Calculated properties

BaGdNiFeO5 in P4mm by r2SCAN+U → atomic volume 12.9 Å³ per atom
Th2Ni7 in R-3m by r2SCAN → average QTAIM charge of Th 1.48 e, average QTAIM charge of Ni -0.42 e